First-principles data

the RPA on the bulk modulus (on r2SCAN's orbitals) gives Ca₃ZnO [Pm3̄m, cubic] a bulk modulus K calculated within the RPA of 50.6 GPa.
the RPA on the bulk modulus (on r2SCAN's orbitals) predicts that Ti₃TaC₄ [Pm3̄m, cubic] has a bulk modulus K calculated within the RPA of 286 GPa.
the RPA on the bulk modulus (on r2SCAN's orbitals) predicts that Heusler ScAu₂In has a bulk modulus K calculated within the RPA of 114.7 GPa.
the RPA on the bulk modulus (on r2SCAN's orbitals) predicts that NiAgBi2 [P-3m1] has a bulk modulus K calculated within the RPA of 78.3 GPa.
the RPA on the bulk modulus (on r2SCAN's orbitals) gives cubic CsSnCl₃ a bulk modulus K calculated within the RPA of 28.1 GPa.
the RPA on the bulk modulus (on r2SCAN's orbitals) gives cubic KMgCl₃ a bulk modulus K calculated within the RPA of 37.8 GPa.
the RPA on the bulk modulus (on r2SCAN's orbitals) gives RaBa3N2F2 [Cm] a bulk modulus K calculated within the RPA of 51.3 GPa.
the RPA on the bulk modulus (on r2SCAN's orbitals) predicts that KCaCl₃ [Pm3̄m, cubic] has a bulk modulus K calculated within the RPA of 28.4 GPa.
the RPA on the bulk modulus (on r2SCAN's orbitals) gives Zr6ZnO [P-1] a bulk modulus K calculated within the RPA of 112.4 GPa.
the RPA on the bulk modulus (on r2SCAN's orbitals) predicts that Sr₂SiS₄ [P2₁/m, monoclinic] has a bulk modulus K calculated within the RPA of 41.4 GPa.
the RPA on the bulk modulus (on r2SCAN's orbitals) gives YNiSi [Pnma, orthorhombic] a bulk modulus K calculated within the RPA of 110 GPa.
the RPA on the bulk modulus (on r2SCAN's orbitals) gives MgInGaO₄ [Imma, orthorhombic] a bulk modulus K calculated within the RPA of 176.6 GPa.
the RPA on the bulk modulus (on r2SCAN's orbitals) gives CuMgInTe₃ [Cm, monoclinic] a bulk modulus K calculated within the RPA of 47.1 GPa.
the RPA on the bulk modulus (on r2SCAN's orbitals) predicts that TaMo₂ [I4/mmm, tetragonal] has a bulk modulus K calculated within the RPA of 250 GPa.
the RPA on the bulk modulus (on r2SCAN's orbitals) gives ZrAl2Ge [I-4m2] a bulk modulus K calculated within the RPA of 107.4 GPa.
the RPA on the bulk modulus (on r2SCAN's orbitals) predicts that In₃GaSb₄ [P4̄3m, cubic] has a bulk modulus K calculated within the RPA of 19 GPa.